DFT results

[r2SCAN] TiRh3Ga2 (Cmmm): ρλ figure of merit along the worst transport axis = 36.9 ×10⁻¹⁶ Ω m²
[r2SCAN+rVV10] RbIn2NpCl6 (R3): splitting between the top valence band and the next same-spin band = 0.12 eV, energy separation between the spin-up and spin-down valence-band maxima = 1.26 eV
[r2SCAN] orthorhombic TaPd3Au2 (Cmmm, no. 65): imaginary part of the dielectric constant due to interband transitions at 0.5 eV = 28, imaginary part of the dielectric constant due to interband transitions at 0.75 eV = 31, imaginary part of the dielectric constant due to interband transitions at 1 eV = 42, imaginary part of the dielectric constant due to interband transitions at 1.25 eV = 39, imaginary part of the dielectric constant due to interband transitions at 1.5 eV = 34, imaginary part of the dielectric constant due to interband transitions at 2 eV = 28
[r2SCAN] trigonal La3Al4Si6 (P-3m1, no. 164): CIE L* = 73, color coordinate a* = -2, yellowness (b*) = -2, chroma (C*_ab) = 2
[r2SCAN] orthorhombic Zr2Fe2In (Cmmm, no. 65): largest sphere-integrated spin magnetic moment = 2.26 μ_B
[r2SCAN] rhombohedral Hf2RuAl3 (R-3m, no. 166): width of the hyperbolic region = 0.00 eV, average interband dielectric loss factor ε″ over the 800–2500 nm band = 43
[r2SCAN] orthorhombic CsPbInF6 (Imma, no. 74): E_above_hull = 37 meV/atom, E_coh per atom = 4.02 eV/atom, theoretical density = 5.37 g cm⁻³, formation energy per atom including spin-orbit coupling = -2.740 eV/atom
[r2SCAN] tetragonal Sr2Pt3GaSi4 (P-4m2, no. 115): imaginary part of the dielectric constant due to interband transitions at 3 eV = 7.4, imaginary part of the dielectric constant due to interband transitions at 5 eV = 7.7
[r2SCAN] trigonal SrScRuO6 (P312, no. 149): magnetic moment = 0.1 μB per atom
[r2SCAN] tetragonal Ag2Au8Sb (P4/mmm, no. 123): EFG tensor eigenvalue V_zz for Ag = 0.39 ×10²¹ V/m², asymmetry parameter η of the Ag EFG tensor = 0.00, EFG tensor eigenvalue V_zz for Sb = 3.44 ×10²¹ V/m², asymmetry parameter η of the Sb EFG tensor = 0.00, magnitude of e²qQ/h at the Sb site = 45.2 MHz, highest nuclear quadrupole resonance frequency of antimony = 13.6 MHz
[r2SCAN+rVV10] monoclinic K2LaCeS4 (P2/m, no. 10): K 3p orbital occupancy per atom = 6.0, VBM-referenced center of mass of the occupied K 3p partial DOS = -14.42 eV, La 5d orbital occupancy per atom = 1.7, La 4f orbital occupancy per atom = 0.2, VBM-referenced center of mass of the occupied La 4f partial DOS = -2.52 eV, Ce 5d orbital occupancy per atom = 1.7
[r2SCAN] orthorhombic BaZrO3 (Imma, no. 74): electron DOS effective mass = 1.5 m_e, effective density of states in the conduction band at 300 K = 4.5e+19 per cm³, energy separation between the two lowest conduction bands = 0.00 eV, hole mass = 2.1 m_e, hole density-of-states effective mass = 6.8 m_e, N_v at 300 K = 4.5e+20 per cm³